When an O atom (bonded to 2 In and 1 Ga; 2.89 Å from the defect) at an O vacancy (charge +2; the missing O was bonded to 1 In and 2 Ga; nearest metals Ga at 2.0 Å, In at 2.6 Å, Zn at 2.8 Å, Ga at 2.8 Å and Ga at 3.2 Å) in amorphous InGaZnO4 of low density (5.24 g/cm³) is calculated with r²SCAN (remark: such values missed their lab check; a learned potential made the glass; includes a lasting rearrangement of the glass), the ¹⁷O quadrupolar coupling constant C_Q is 5.19 MHz and the η (EFG) is 0.30.